According to r2SCAN+rVV10, As substituting for Ge in Ti4Co7Ge6 in Im-3m (1 in 12) has an electronic density of states near the Fermi level (within about 0.4 eV) of 0.778 states/eV per atom.
According to r2SCAN, ZnSc₂N in Cmcm has a volume of 15.2 Å³ per atom.